DFT results

* vitreous As2Se3, reaction As-Se + H2O → As-OH + H-Se of one molecule with one As-Se bond, at one 2.4 Å bond picked for a low transition state and for a low product, with the attacked As bonded to 3 Se, and the leaving Se to 2 As at an angle of 86° to the bond, in the product: r2SCAN+rVV10 (remark: a learned potential made the glass; the molecule falls apart with next to no barrier) Bader charge of the attacked As 0.95 e, Bader charge of the leaving Se -0.12 e, Bader charge of the molecule's O -1.22 e, Bader charge of the transferred H -0.04 e